Ru(PF3)5(a) → Ru(PF3)4(a) + PF3(a) on iodine-precovered ruthenium (0001) at 2.5 I nm⁻², slab area 1.59 × 10⁻¹⁴ cm² per cell by r²SCAN+rVV10//rev-vdW-DF2 (remark: the same calculation in rev-vdW-DF2 missed its lab check on clean surfaces' barriers; an adsorbed state may be short-lived; the layer rearranges into a lower form than its reference; the layer has a lower arrangement that the search missed; the search may have missed a lower arrangement of the layer; the saddle is mainly another motion than the bond's breaking; further bonds break past the saddle) => reverse barrier referenced to the products adsorbed separately 3.84 eV
SiH2Cl2* → SiH2Cl* + Cl* on NbSi2(10-12), Si-terminated, 3.9 N(CH3)2 nm⁻² precoverage, slab area 1.53 × 10⁻¹⁴ cm² per cell by optB88-vdW//rev-vdW-DF2 (remark: the same calculation in rev-vdW-DF2 missed its lab check on clean surfaces' barriers; the surface itself rearranges; the barrier may be far too high, as the path may not begin at the reactant's lowest pose; the layer rearranges into a higher form than its reference, and a lower one may exist; getting through the layer probably has a higher barrier; the saddle is mainly another motion than the bond's breaking; further bonds break past the saddle) => reverse barrier referenced to the products adsorbed separately 1.36 eV